Computed values

crystal & space group & system & functional & remark & result \\
\hline
TiSi & Pnma & zirconium-for-titanium substitution & r2SCAN meta-GGA & not checked against measurements & solution energy of Zr relative to bulk Zr and bulk Ti -0.03 eV \\
diamond cubic Si & Fd$\bar{3}$m & platinum substitutional paired with a sulfur substitutional, charge -1, spin 1/2, about Cs symmetry, nucleus: Pt with 4 Si at 2.35 to 2.79 Å and 1 S at 2.40 Å, part of the defect and with the most spin & PBEsol on HSE06 geometries & transition-metal guests' couplings missed their lab check; this charge is never the stable one; much of the isotropic part may be the PAW potential's error; the orbital term is left out, and may be large & isotropic ¹⁹⁵Pt hyperfine coupling constant A$_{iso}$ -61.7 MHz \\
AlI$_{3}$ adsorbed on the Al/Sc-terminated (111) surface of Al$_{3}$Sc at an acetylacetonate precoverage of 2.5 nm⁻² & - & 2.03 nm² cell, acac: acetylacetonate & optB88-vdW//rev-vdW-DF2 & the same calculation in rev-vdW-DF2 missed its lab check on clean surfaces; the layer rearranges into a higher form than its reference, and a lower one may exist; an adsorbed state may be short-lived; the clean surface's cell may differ in width & ΔE$_{ads}$ relative to the clean surface (positive = weaker adsorption) 0.90 eV \\
hydroxylated monoclinic HfO2(-111), with 2.3 terminal OH and 2.3 bridging OH per nm² & - & reaction O-Zr(NMe2)3* + H2O → O-Zr(NMe2)2(OH)* + HNMe2 (co-reactant's ligand exchange; following O-H* + Zr(NMe2)4 → O-Zr(NMe2)3* + HNMe2; the grafted Zr is bonded to two O of the surface), 1.31 nm² cell & HSE06-D3(BJ)//r2SCAN+rVV10 & not checked against measurements & adsorption energy prior to reaction, negative for binding -1.26 eV; reaction energy ΔE, separated reactants → separated products -0.64 eV; reaction energy ΔE, separated reactants → adsorbed products (before desorption) -1.08 eV; energy needed to release the adsorbed product into the gas phase 0.44 eV \\
F adsorbed on free-standing single-layer 2H-MoS$_{2}$ with 2% biaxial compressive strain & - & - & r2SCAN+rVV10 & - & charge state with the lowest formation energy at midgap E$_{F}$ 0.00 e \\
amorphous In-Zn oxide (In:Zn = 2:1) & - & O atom (bonded to 2 In and 2 Zn; 2.93 Å from the defect) at an O vacancy holding two H (charge +2; as one H on metal and a hydroxyl; the missing O was bonded to 4 In; nearest metals In at 2.1 Å, In at 2.3 Å, In at 2.3 Å, In at 2.7 Å and Zn at 3.7 Å) & r2SCAN meta-GGA & such values missed their lab check; a learned potential made the glass & ¹⁷O quadrupolar coupling constant C_Q 4.14 MHz; EFG asymmetry parameter η 0.48 \\
Ge–Si bond cleavage in Ge(SiH$_{3}$)(OH)$_{2}$-SiH$_{3}$ (a cluster model of SiGe) by OH⁻ in aqueous solution & - & 6 further explicit waters, etchant at 1 mol/L, associative path & ωB97M-V/C-PCM//B3LYP-D4 & this method missed its lab check & Gibbs free energy change from the separated reactants to the product complex at 25 °C -31.9 kJ/mol \\
cubic diamond (C) & - & zirconium substitutional, charge -1, spin 1/2, about D2d symmetry, nucleus: C with 4 C at 1.51 to 1.54 Å, 5.07 Å from the atom with the most spin, mean of 8 alike & PBEsol on HSE06 geometries & - & isotropic ¹³C hyperfine coupling constant 5.93 MHz; ¹³C anisotropic hyperfine parameter b (A∥ = a + 2b) 0.01 MHz; local spin population from Voronoi analysis 0.002 electrons \\
a-InGaZnO (In:Ga:Zn = 1:2:1) & - & O atom (bonded to 2 In and 2 Ga; 2.82 Å from the defect) at an O vacancy (charge 0; the missing O was bonded to 1 In and 3 Ga; nearest metals Ga at 1.4 Å, In at 2.0 Å, Ga at 2.3 Å, Ga at 2.6 Å and Ga at 3.5 Å) & LAK on r2SCAN geometries & such values missed their lab check; a learned potential made the glass & ¹⁷O quadrupolar coupling constant C_Q -3.13 MHz \\
polar-oriented Al$_{0.25}$Ga$_{0.75}$N with Si$_{3}$N$_{4}$ overlayers & - & Si atom (bonded to 3 N at 1.73 to 1.78 Å and 1 Si at 2.44 Å; 1.4 Å from the defect's centre; 4.8 Å into the amorphous Si3N4 from the interface at the N face (000-1) of Al0.25Ga0.75N) at an N vacancy (charge +1; 5.3 Å into the amorphous Si3N4 from the interface at the N face (000-1) of Al0.25Ga0.75N) in a stack & PBEsol ΔSCF on HSE06 geometries & atoms' shifts narrowly missed their lab check; one small model of the interface; includes a wider rearrangement of the stack; the frozen core made Si's shifts 12% too large in test molecules & ΔE$_{B}$(Si 2p) referenced to the average line position inside the a-Si$_{3}$N$_{4}$ layer without the defect -0.57 eV; initial-state term of the Si 2p XPS chemical shift, measured from the mean peak position within the amorphous Si$_{3}$N$_{4}$ layer of the model without the defect -0.17 eV; final-state relaxation component of the silicon 2p photoemission shift from the average line inside the amorphous Si$_{3}$N$_{4}$ before the defect is introduced -0.40 eV \\
*HCOOH → *COOH + *H on C$_{2}$H$_{5}$*-precovered Ru(10$\bar{1}$5), 5.9 C$_{2}$H$_{5}$* nm⁻² & - & 1.35 nm² cell & r2SCAN+rVV10//rev-vdW-DF2 & the same calculation in rev-vdW-DF2 missed its lab check on clean surfaces' barriers; the layer has a lower arrangement that the search missed; the search may have missed a lower arrangement of the layer; the clean surface's value is doubtful & coverage-induced shift of the transition-state energy from its clean-surface value, both relative to the gas phase 1.28 eV \\
Al$_{7}$BN$_{8}$ & Cm & cerium-for-boron substitution, an ordered alloy & r2SCAN meta-GGA & - & d$_{NN}$(Ce–N) at q = +1 2.19 Å; Ce dopant offset from the lattice site at q = +1 0.15 Å; d$_{NN}$(Ce–N) at q = 0 2.28 Å; Ce dopant offset from the lattice site at q = 0 0.13 Å; d$_{NN}$(Ce–N) at q = -2 2.26 Å; Ce dopant offset from the lattice site at q = -2 0.10 Å \\
Y on Cu's site in amorphous Cu50Ta50 & - & mean over sites & r2SCAN meta-GGA & a learned potential made the glass & Bader charge of Y 1.31 e; QTAIM atomic volume of Y 14.2 Å^3; magnetic moment of Y 0 μB; minimum interatomic distance to Y 2.59 Å \\
amorphous ternary oxide containing gallium and zinc in a mole ratio of 5 to 1 & - & O atom (bonded to 2 Ga and 1 Zn; 3.89 Å from the defect) at interstitial H (charge -1; as a hydroxyl; nearest metals Ga at 2.4 Å, Ga at 2.5 Å, Ga at 2.5 Å, Ga at 2.6 Å and Zn at 2.6 Å) & HSE06 on r2SCAN geometries & such values missed their lab check; a learned potential made the glass; metals trap two of the electrons; includes a lasting rearrangement of the glass & ¹⁷O quadrupolar coupling constant C_Q 6.04 MHz \\
bare GaN(10-10) & - & ordered monolayer of the sulfonic acid C10H5F17O3S (R-SO3H → RSO3* + H*, R = 1H,1H,2H,2H-perfluorodecyl, H* on a surface anion) & BEEF-vdW on rev-vdW-DF2 geometries & this kind of calculation missed its lab check & grafting density giving the lowest per-molecule energy (of 2.03, 2.43 and 3.04) 3.04 molecules/nm² \\
amorphous ternary oxide containing indium and gallium in a mole ratio of 3 to 1 & - & O atom (bonded to 3 In and 1 Ga; 3.88 Å from the defect) at an O vacancy holding two H (charge 0; as two H on metals; the missing O was bonded to 4 In; nearest metals In at 2.2 Å, In at 2.2 Å, In at 2.2 Å, In at 2.4 Å and In at 3.7 Å) & LAK on r2SCAN geometries & such values missed their lab check; a learned potential made the glass; the sign means little, as η is near 1 & ¹⁷O quadrupolar coupling constant C_Q -3.12 MHz \\
wurtzite Al$_{0.86}$B$_{0.14}$N(0001) capacitor with N-terminated WN(0001) electrodes under short-circuit boundary conditions & - & 8 cation planes thick, ordered alloy with zigzag chains of the rarer cation, NiAs-type WN strained to fit the film, abrupt single-domain model, planes counted from the interface that the polarization points away from & r2SCAN+rVV10 & not checked against measurements; the electrode is strained by up to 5.5%; an electrode reconstructed & Fermi-level density of states of cation layer 1 0.0050 per eV per cation; Fermi-level density of states of cation layer 2 0.012 per eV per cation; Fermi-level density of states of cation layer 3 0.0011 per eV per cation; Fermi-level density of states of cation layer 4 0.00034 per eV per cation; Fermi-level density of states of cation layer 5 0.00056 per eV per cation; Fermi-level density of states of cation layer 6 0.0014 per eV per cation \\
bilayer of HfSSe (Se-Hf-S from the bottom) on HfSSe (S-Hf-Se from the bottom) in AbC BcA stacking & - & sites lettered from the bottom, anions in capitals & rev-vdW-DF2 with spin-orbit coupling & not checked against measurements & vacuum-aligned VBM at Γ (upper-side vacuum) -5.724 eV; projected weight of the highest-energy valence band state on layer 1 from the bottom 50 %; projected weight of the highest-energy valence band state on layer 2 from the bottom 50 %; CBM at M vs. vacuum (top surface) -5.263 eV; projected weight of the lowest-energy conduction band state on layer 1 from the bottom 50 %; projected weight of the lowest-energy conduction band state on layer 2 from the bottom 50 % \\
RhSi & P2$_{1}$3 & B20 structure, in shear on (001) along [010], other stresses relaxed & r2SCAN meta-GGA & - & elastic strain energy per atom at a shear strain of 15.7% 87.6 meV/atom; elastic strain energy per atom at a shear strain of 17.5% 104.3 meV/atom; elastic strain energy per atom at a shear strain of 21% 129.3 meV/atom \\
Ga-site vacancy close to the Al$_{2}$O$_{3}$/In$_{0.5}$Ga$_{0.5}$As(001) interface (As-terminated substrate) & - & 8.3 Å into the In0.5Ga0.5As from interface 1, the upper As-terminated (001) face of In0.5Ga0.5As against Al2O3, at a site bonded to 4 As & TASK & one site in one model; not converged with the cell's size; a broken-symmetry spin state; the same calculation in HSE06 missed its lab check & disproportionation energy U_eff for 2 D^q → D^(q+1) + D^(q−1), q = -2 0.36 eV \\
clean (111) surface of Cu$_{2}$O & - & surface Cu atom (bonded to O, and to C, O and Mo of the adsorbate; 0.7 Å below the adsorbate-free surface's top heavy atom) beside intact adsorbed Mo(CO)6, coverage 0.81 per nm² & PBEsol ΔSCF on r2SCAN+rVV10 geometries & its lab check passed, but had no case like this; another termination may be more stable; the surface is metastable, as it has a lower form; partly dissociated, with a bond stretched by over 18%; includes a rearrangement of the slab; a bond of the surface opens; less sure for a transition metal in a compound & Cu 2p3/2 binding energy shift relative to the substrate peak 0.67 eV \\
bare Ir(111) & - & band of the bend of IrH bonded to 9 Ir (the higher in wavenumber of 2 such; one mode per cell) at the reacting site after the step Pt(MeCp)Me3 → C9H15Pt* + H* (Pt(MeCp)Me3 dissociates at a C-H bond of the ring's methyl), 1.0 nm² cell & rev-vdW-DF2 & not checked against measurements; the product may have lower forms & infrared intensity per cell for polarization perpendicular to the surface 0.0 km/mol \\
In(CH$_{3}$O)F$_{2}$ + CH$_{3}$OH → In(CH$_{3}$O)$_{2}$F + HF (gas-phase protonolysis) & - & - & ωB97X-D3(BJ) & - & In-O bond length in the first product (bond formed by the reaction) 1.95 Å; Mayer bond index for the In-O bond formed in the first product 1.01; Hirshfeld charge of In in the first product 0.86 e; length of the newly formed H–F bond in the second product 0.93 Å; second-product Mayer bond order for the newly created H–F bond 0.97 \\
the gas-phase dissociative electron attachment e⁻ + La(NH2)(NMe2)2 → La(NH2)(NMe2)⁻ + NMe2 & - & - & CCSD(T)//ωB97X-D3(BJ) & not checked against measurements & 0 K thermochemical limit for the reaction 2.71 eV \\